α-cristobalite SiO2(101) with 4.9 F per nm², ligand transfer F* + B(OCH3)3 → OCH3* + BF(OCH3)2, which hands OCH3 to a top Si atom (originally bonded to 3 O and 1 F), 1.63 nm² cell by r²SCAN+rVV10 → q_Bader(Si, reacting atom) at the TS 3.37 e, q_Bader(F, reacting atom) at the TS -0.85 e, q_Bader(B, reacting atom) at the TS 2.44 e, q_Bader(O, reacting atom) at the TS -1.46 e
bare Au(111) facet, reaction SiH4 → SiH3* + H* (dissociative adsorption), surface supercell of 1.16 nm² by r²SCAN+rVV10 → Bader charge of reacting Si (TS) 2.38 e, Bader charge of reacting H (TS) -0.07 e